According to LDA on r2SCAN+rVV10 geometries, a free-standing (101) film of 6 cation layers cut from tetragonal (P42/nmc) HfO2 (indexed on a 3.6 × 3.6 × 5.2 Å cell, bare, doped with 1 Ta for Hf and 1 N for O per 45 Å² cell, dopants in the outermost cation layer) (remark: not checked against measurements; the doped film is only metastable) has a solution energy (taking up monoclinic TaON and giving off monoclinic HfO2) of 0.365 eV per Ta and a change on doping in the vacuum-level step (face near the dopants minus far face) of 0.06 eV.